{"formula": "H-terminated Ge(111) (one H per top Ge) with 14.4 O per nm² adsorbed", "case": "removal of one surface atom as GeO(g), 1.25 nm² cell", "xc": "RPBE//r2SCAN+rVV10", "remark": "not checked against measurements; a rebuilt layer, which a real surface needn't reach; an upper bound", "minimum removal energy over the sites sampled, any ligands coming from the surface [eV]": 1.72}
{"formula": "V_O + H near the interface of a-HfO₂ on a-SiO₂", "case": "5.5 Å into the amorphous SiO2 from interface 1", "xc": "TASK", "remark": "one site in one model; a metastable level in HSE06; the same calculation in HSE06 missed its lab check", "Fermi level above the amorphous HfO₂ VBM at which charge states +1 and 0 have equal formation energy [eV]": 4.32}
{"formula": "amorphous oxide with a metal composition of In:Ga:Zn = 2:1:2", "case": "O atom (bonded to 2 In and 1 Ga; 2.71 Å from the defect) at interstitial H (charge -1; as a hydroxyl; nearest metals Zn at 2.4 Å, In at 2.5 Å, Zn at 2.6 Å, Zn at 3.0 Å and In at 3.0 Å)", "xc": "HSE06 on r2SCAN geometries", "remark": "such values missed their lab check; a learned potential made the glass; it may ionize in a larger cell; metals trap two of the electrons, and in HSE06 such forms are almost never as stable as charge +1; includes a lasting rearrangement of the glass", "¹⁷O quadrupole coupling constant (C_Q) [MHz]": 5.47}
{"formula": "Si₃N₄-on-silicon system with (111) substrate orientation", "case": "N atom (bonded to 1 H at 1.01 Å and 2 Si at 1.76 to 1.77 Å; 2.4 Å from the defect's centre; 1.2 Å into the amorphous Si3N4 from the interface) at an N vacancy (charge -1; 2.2 Å into the amorphous Si3N4 from the interface) in a stack", "xc": "hybrid DFT (HSE06)", "remark": "one small model of the interface", "ground-state IAO charge of N [e]": -0.99}
{"formula": "fcc Rh(111) / Ti-terminated C49 TiSi2(010) junction", "case": "listed from the bottom up, matched at 12:6 surface cells, strained by up to 1.8%, each crystal's close-packed rows turned from the last one's by 14°", "xc": "DFT (r2SCAN)", "remark": "an idealized interface", "interlayer spacing between the lower Rh and the upper TiSi₂ [Å]": 2.06, "nearest-neighbor Rh-Si separation between the lower Rh and the upper TiSi₂ [Å]": 2.40, "nearest-neighbor Rh-Ti separation between the lower Rh and the upper TiSi₂ [Å]": 2.34}
{"formula": "TiRu", "sg": "No. 221", "case": "N interstitial (Nᵢ), most stable site, N next to 2 Ru and 4 Ti, N taken from NH3 with release of H2", "xc": "r2SCAN+rVV10 on rescaled r2SCAN geometries", "remark": "not checked against measurements", "solution energy without ZPE correction [eV]": 0.70, "solution energy with zero-point vibrational energy (ZPVE) evaluated at the r2SCAN level [eV]": 0.28}
{"formula": "amorphous Ga-Zn oxide (Ga:Zn = 1:1)", "case": "O atom (neighbours Ga at 1.84 Å (which has 4 O), Zn at 1.90 Å (4 O), Zn at 1.92 Å (5 O)), defect-free, quenched sample 4", "xc": "LAK ΔSCF on r2SCAN geometries", "remark": "not checked against measurements; a learned potential made the glass", "core-electron binding energy shift ΔCEBE of O 1s from the O mean in the defect-free film [eV]": -0.02}
{"formula": "amorphous oxide with a metal composition of In:Ga:Zn = 10:1:1", "case": "O atom (neighbours In at 2.04 Å (which has 5 O), In at 2.07 Å (5 O), In at 2.10 Å (5 O)), defect-free, quenched sample 4, 1 eV broadening, energy scale calibrated to ZnO's measured peak", "xc": "LAK with a full core hole on r2SCAN geometries", "remark": "such values missed their lab check; a learned potential made the glass", "onset energy of the oxygen K-edge NEXAFS spectrum at the 0.25 Mb level [eV]": 531.29, "O K-edge XAS intensity-weighted average energy (IWAE, 528–548 eV) [eV]": 538.18, "photon energy of the 1st of 3 absorption maxima at the oxygen K edge [eV]": 533.5, "O K-edge absorption peak energy (2nd of 3 peaks) [eV]": 535.9, "O K-edge XAS peak energy E_peak (3rd of 3) [eV]": 543.4}
{"formula": "Al₃Ru₂", "sg": "No. 139", "case": "free-standing (001) slab, 2.86 nm thick,, 20 atomic layers, both faces Al-terminated and cut 1.26 Å above the next Ru layer, 300 K, current along [110]", "xc": "PBEsol on rescaled r2SCAN geometries", "remark": "not checked against measurements", "ballistic conductance per unit width for a Fermi level shift of -0.2 eV [G₀/nm]": 22.3, "ballistic conductance per unit width for a Fermi level shift of -0.1 eV [G₀/nm]": 20.1, "ballistic conductance per unit width for a Fermi level shift of +0.1 eV [G₀/nm]": 17.1, "ballistic conductance per unit width for a Fermi level shift of +0.2 eV [G₀/nm]": 15.8}
{"formula": "monoclinic HfO₂", "sg": "No. 14", "case": "substitutional Sn impurity at the Hf site paired with a substitutional Sn impurity at the Hf site (SnHf–SnHf), charge -2, atom: Sn with 6 O at 1.98 to 2.14 Å, part of the defect", "xc": "HSE06 ΔSCF on r2SCAN geometries", "remark": "such values missed their lab check, which had only other elements", "ΔE_B(Sn 3d) relative to Sn_Hf (q = 0) [eV]": -0.60}
{"formula": "α-Al₂O₃", "case": "substitutional Ni impurity at the Al site (NiAl), charge -2, spin 1/2, about C1 symmetry, nucleus: Ni with 4 O at 1.97 to 2.24 Å, part of the defect and with the most spin", "xc": "hybrid DFT (HSE06)", "remark": "not checked against measurements", "nickel-61 quadrupolar coupling constant C_Q [MHz]": 97.2, "EFG asymmetry parameter η": 0.29}
{"formula": "amorphous In-Ga oxide (In:Ga = 1:2)", "case": "12 O atoms (those within 4 Å of the defect) at an O vacancy (charge 0; the missing O was bonded to 1 In and 3 Ga; nearest metals Ga at 1.6 Å, Ga at 1.7 Å, Ga at 2.3 Å, In at 2.7 Å and Ga at 3.2 Å)", "xc": "DFT (r2SCAN)", "remark": "not checked against measurements; a learned potential made the glass", "site-averaged initial-state O 1s CLBE shift relative to the same sites without the defect [eV]": -0.01}
{"formula": "Si(100)-(2×1), with one OH and one H on each dimer, and every OH on the same side of the row", "case": "reaction O-H* + Zr(NMe2)4 → O-Zr(NMe2)3* + HNMe2 (first ligand exchange), 1.18 nm² cell", "xc": "RPBE//r2SCAN+rVV10", "remark": "r2SCAN+rVV10 missed its lab check on barriers; no saddle was found; other bonds change too; the barrier from the intact adsorbed state is unknown", "overall E_a (max. rise from any state to a later state, incl. desorption) [eV]": 0.13}
{"formula": "unsupported (0001) nanosheet of 7 cation layers taken from the wurtzite polymorph of ZnO (P6_3mc)", "case": "2×2 cell, with 2 × (OH⁻ added on the positive face and H⁺ added on the negative face), doped with 1 Mg for Zn per 36 Å² cell, dopants in the outermost cation layer at the polarization's negative face", "xc": "PBEsol on r2SCAN+rVV10 geometries", "remark": "not checked against measurements", "solution energy (taking up rock-salt MgO and giving off wurtzite ZnO) [eV per Mg]": 0.230}
{"formula": "MgZnO₂ in space group Pmc2₁ doped to 2.6×10²¹ cm⁻³ with Sn on the Zn sublattice (12.5% of sites)", "case": "ordered alloy, periodic array of neutral dopants, at the undoped r2SCAN lattice, no spin-orbit coupling", "xc": "TASK on r2SCAN geometries", "remark": "not checked against measurements; the host is distorted throughout the cell; one dopant per cell can't show mixed charge states", "host-band free-carrier count per dopant": 0.00}
{"formula": "(111)-oriented TiN with one NH on every N site of the next growth layer", "case": "F atom (in F4S, which has no bond to the surface; bonded to S; one of 2 alike) of reacted SF6 (split into F4S (with no bond to the surface) and 2 × F (on Ti)), coverage 1.08 per nm²", "xc": "r2SCAN ΔSCF on r2SCAN+rVV10 geometries", "remark": "its lab check passed, but had no case like this; an idealized termination; other products may be lower; a charge-transfer final state, so the main line may lie higher", "F 1s binding energy (referenced to the Fermi level, calibrated to one measured line) [eV]": 687.65}
{"formula": "aqueous [Ni(C3H4N2)3(H2O)3]²⁺", "case": "octahedral, triplet, ligand bound by 3 ring N, protonated at ring N ×3; ligand, in any protonation state: imidazole", "xc": "ωB97M-V/SMD//B3LYP-D4 with no outer waters", "Ni IAO atomic charge [e]": 1.35, "mean intrinsic atomic orbital charge per imidazole ligand [e]": 0.13, "⟨q_IAO⟩ of the H₂O ligands [e]": 0.08, "IAO charge on the most positive H [e]": 0.427, "atomic spin population of nickel": 1.74}
{"formula": "gas-phase proton-transfer reaction Al(CH₃)₂Cl + HBr → Al(CH₃)₂Br + HCl", "xc": "PBE0-D3(BJ)//ωB97X-D3(BJ)", "ΔH_r(T = 298 K) [kJ/mol]": -0.4}
{"formula": "breakup of free TiF₄(CO)⁻ (a cluster of weakly interacting fragments) into the TiF₄⁻ anion and neutral CO", "xc": "ωB97M-V//ωB97X-D3(BJ)", "remark": "not checked against measurements", "energy change on dissociation at 0 K [eV]": 0.12}
{"formula": "interstitial hydrogen in amorphous indium hafnium zinc oxide (In:Hf:Zn = 3:1:2)", "case": "Fermi level at the conduction band minimum, against ½H2", "xc": "DFT (r2SCAN)", "remark": "a learned potential made the glass; the activation energy is too high, to judge by measurements on In-Ga-Zn oxides", "standard deviation among samples of the sum E_f(most stable site) + long-range E_m, charge +1 [eV]": 0.08}
{"formula": "the reaction Ru(tmm)(CO)3* → Ru(CO)3* + tmm* on Ru(10-15) precovered with 8.9 NH per nm²", "case": "1.69 nm² cell, tmm: trimethylenemethane", "xc": "RPBE//rev-vdW-DF2", "remark": "no saddle, as the path falls straight to the products", "maximum energy along the proposed reaction path, relative to the gas-phase reactant [eV]": 1.42}
{"formula": "amorphous oxide with a metal composition of In:Ga:Zn = 3:1:2", "case": "O atom (bonded to 2 In, 1 Ga and 1 Zn; 3.38 Å from the defect) at interstitial H (charge -1; as a hydroxyl; nearest metals Zn at 2.6 Å, In at 2.8 Å, Ga at 2.8 Å, In at 2.8 Å and Zn at 2.9 Å)", "xc": "DFT (r2SCAN)", "remark": "such values missed their lab check; a learned potential made the glass; it may ionize in a larger cell; metals trap two of the electrons, and in HSE06 such forms are almost never as stable as charge +1", "¹⁷O quadrupole coupling constant (C_Q) [MHz]": -1.72, "EFG asymmetry parameter η": 0.52}
{"formula": "α-quartz SiO2", "sg": "P3221", "case": "Mg on Si's site next to Sn on Si's site, charge -1, spin 1/2, about C1 symmetry, nucleus: Si with 4 O at 1.60 to 1.62 Å, 4.62 Å from the atom with the most spin", "xc": "hybrid DFT (HSE06)", "remark": "HSE06, which gave the structure, may spread the hole too far", "N↑ − N↓ in the atom's Voronoi cell [electrons]": 0.000}
{"formula": "gaseous MoCp2Me", "case": "name: bis(cyclopentadienyl)(methyl)molybdenum", "xc": "binary-encounter-Bethe (BEB) theory on G0W0 levels//ωB97X-D3(BJ)", "remark": "not checked against measurements", "σ_max (total electron-impact ionization) [Å²]": 35.8, "peak position of the electron-impact ionization cross section [eV]": 68}